Calculated properties

zinc-blende GaP [F-43m], O on P's site next to Zn on Ga's site, charge -1, spin 1/2, about Cs symmetry, nucleus: Zn with 1 O at 2.12 Å and 3 P at 2.38 to 2.40 Å, part of the defect, 3.61 Å from the atom with the most spin
functional: DD-PBE0 on HSE06 geometries
remark: this charge is never the stable one; rough, as it's sensitive to the k-mesh; the isotropic part lacks core polarization
⁶⁷Zn isotropic hyperfine interaction A_iso: 3.07 MHz
b(⁶⁷Zn) (hyperfine convention A∥ = a + 2b): 0.90 MHz

B4 zinc monoxide, O-site S (S_O), charge +1, spin 1/2, about C1 symmetry, nucleus: Zn with 3 O at 1.95 to 1.96 Å and 1 S at 2.26 Å, 2.26 Å from the atom with the most spin
functional: HSE
remark: this charge is never the stable one; not fully relaxed; probably depends on the cell's size; sensitive to the k-mesh; the isotropic part lacks core polarization
⁶⁷Zn isotropic hyperfine interaction A_iso: -10.2 MHz
b(⁶⁷Zn) (hyperfine convention A∥ = a + 2b): -1.12 MHz

wurtzite GaN [P63mc], Al on Ga's site next to Zn on Ga's site, charge 0, spin 1/2, about C1 symmetry, nucleus: Zn with 4 N at 1.98 to 2.24 Å, part of the defect, 2.24 Å from the atom with the most spin
functional: PBEsol on HSE06 geometries
remark: the isotropic part lacks core polarization
⁶⁷Zn isotropic hyperfine interaction A_iso: -13.6 MHz
b(⁶⁷Zn) (hyperfine convention A∥ = a + 2b): 4.82 MHz

rutile SnO2 [P42/mnm], Nb on Sn's site next to Zn on Sn's site, charge 0, spin 1/2, about Cs symmetry, nucleus: Zn with 5 O at 2.00 to 2.27 Å, part of the defect, 2.27 Å from the atom with the most spin
functional: DD-PBE0 on HSE06 geometries
remark: the isotropic part lacks core polarization
⁶⁷Zn isotropic hyperfine interaction A_iso: -5.00 MHz
b(⁶⁷Zn) (hyperfine convention A∥ = a + 2b): -0.19 MHz

InGaZnO4 (indium gallium zinc oxide) [P2/m], Zn-site Li complexed with an interstitial F atom (Li_Zn–F_i), Ga and Zn ordered in rows, charge -1, spin 1/2, about C1 symmetry, nucleus: Zn with 5 O at 1.97 to 2.12 Å, 2.12 Å from the atom with the most spin
functional: r2SCAN on HSE06 geometries
remark: the isotropic part lacks core polarization
⁶⁷Zn isotropic hyperfine interaction A_iso: -19.6 MHz
b(⁶⁷Zn) (hyperfine convention A∥ = a + 2b): 1.71 MHz

α-aluminum(III) oxide, Al-site C complexed with Al-site Zn (C_Al–Zn_Al), charge -1, spin 1/2, about C1 symmetry, nucleus: Zn with 6 O at 1.92 to 2.20 Å, part of the defect, 2.84 Å from the atom with the most spin
functional: HSE
remark: the isotropic part lacks core polarization
⁶⁷Zn isotropic hyperfine interaction A_iso: 1.41 MHz
b(⁶⁷Zn) (hyperfine convention A∥ = a + 2b): 0.29 MHz

wurtzite AlN [P63mc], Ge on Al's site next to Zn on Al's site, charge -1, spin 1/2, about C1 symmetry, nucleus: Zn with 4 N at 2.01 to 2.06 Å, part of the defect, 3.24 Å from the atom with the most spin
functional: DD-PBE0 on HSE06 geometries
remark: this charge is never the stable one; the isotropic part lacks core polarization
⁶⁷Zn isotropic hyperfine interaction A_iso: 0.23 MHz
b(⁶⁷Zn) (hyperfine convention A∥ = a + 2b): 0.06 MHz